compound	case	functional	remark	transition level above valence band of amorphous ZrO2 (+1/-1) [eV]
interstitial-type H defect near the boundary of non-crystalline ZrO2 on non-crystalline Al2O3	d = 4.7 Å from interface 2 into a-Al2O3, bonding: 1 O (q = +1), 2 Al (q = -1)	DFT (r2SCAN)	one site in one model; its depth differs with its charge; the same calculation in HSE06 missed its lab check	3.08